DFT results

crystal  space group  functional  result
Sc2Ni2B3C2  I4/mmm  r2SCAN meta-GGA  wavenumber of the softest optical phonon 145 cm⁻¹; frequency of the highest optical mode at q = 0 neglecting LO–TO splitting 1589 cm⁻¹; root mean square phonon frequency ω_rms 546 cm⁻¹
NbO2(ClO2)  Cc  r2SCAN+rVV10  wavenumber of the softest optical phonon 54 cm⁻¹; highest Γ-point phonon frequency including LO–TO splitting 928 cm⁻¹; total width of the hyperbolic bands 596 cm⁻¹; lowest polar phonon frequency 151 cm⁻¹
CaTaVO6  Cm  r2SCAN+rVV10  wavenumber of the softest optical phonon -87 cm⁻¹; highest Γ-point phonon frequency including LO–TO splitting 953 cm⁻¹
KSn2SbTe4  C2/m  r2SCAN+rVV10  wavenumber of the softest optical phonon 42 cm⁻¹; highest Γ-point phonon frequency including LO–TO splitting 154 cm⁻¹
La2SnSe4  I2_12_12_1  r2SCAN+rVV10  wavenumber of the softest optical phonon -20 cm⁻¹; highest Γ-point phonon frequency including LO–TO splitting 203 cm⁻¹
α-Ga2O3  -  r2SCAN+rVV10  wavenumber of the softest optical phonon 160 cm⁻¹; highest Γ-point phonon frequency including LO–TO splitting 712 cm⁻¹; total width of the hyperbolic bands 210 cm⁻¹
LiICl4  C2/c  r2SCAN+D4  wavenumber of the softest optical phonon -71 cm⁻¹; highest Γ-point phonon frequency including LO–TO splitting 388 cm⁻¹
K2HfTe3  P6_3/mcm  r2SCAN+rVV10  wavenumber of the softest optical phonon 33 cm⁻¹; highest Γ-point phonon frequency including LO–TO splitting 172 cm⁻¹
AcAgO2  R-3m  r2SCAN+rVV10  wavenumber of the softest optical phonon 80 cm⁻¹; highest Γ-point phonon frequency including LO–TO splitting 617 cm⁻¹; total width of the hyperbolic bands 265 cm⁻¹; lowest polar phonon frequency 80 cm⁻¹
RbAgHgS2  Cmme  r2SCAN+rVV10  wavenumber of the softest optical phonon -11 cm⁻¹; highest Γ-point phonon frequency including LO–TO splitting 337 cm⁻¹
Ba2BiBrCl6  Imm2  r2SCAN+rVV10  wavenumber of the softest optical phonon 23 cm⁻¹; highest phonon frequency 248 cm⁻¹
Ta2O3(C2O4)2  C2/m  r2SCAN+rVV10  wavenumber of the softest optical phonon 70 cm⁻¹; highest Γ-point phonon frequency including LO–TO splitting 1795 cm⁻¹; total width of the hyperbolic bands 733 cm⁻¹; lowest polar phonon frequency 118 cm⁻¹
Th3N4  R-3m  r2SCAN+rVV10  wavenumber of the softest optical phonon 64 cm⁻¹; highest Γ-point phonon frequency including LO–TO splitting 633 cm⁻¹; total width of the hyperbolic bands 246 cm⁻¹
Cs2Pd3Se4  Fmmm  r2SCAN+rVV10  wavenumber of the softest optical phonon 55 cm⁻¹; highest Γ-point phonon frequency including LO–TO splitting 249 cm⁻¹
K2UO4  I4/mmm  r2SCAN+rVV10  wavenumber of the softest optical phonon 104 cm⁻¹; highest Γ-point phonon frequency including LO–TO splitting 786 cm⁻¹; total width of the hyperbolic bands 359 cm⁻¹; lowest polar phonon frequency 104 cm⁻¹
CaPb3Br8  R-3m  r2SCAN+rVV10  wavenumber of the softest optical phonon 12 cm⁻¹; highest phonon frequency 235 cm⁻¹